DFT results

bare monoclinic HfO2(001), surface Hf atom (bonded to 4 O, and to 2 Cl of the adsorbate; 0.8 Å below the adsorbate-free surface's top heavy atom) beside intact adsorbed HfCl4, coverage 0.95 per nm² by r²SCAN+rVV10 (remark: the surface is metastable, as it has a lower form; partly dissociated, with a bond stretched by over 18%; a bond of the surface opens) => minimum Hf–O bond length 1.91 angstrom, maximum Hf–O bond length 2.17 angstrom, shortest surface–adsorbate Hf–Cl distance 2.62 angstrom, Hf-Cl bond length to adsorbate (max) 2.80 angstrom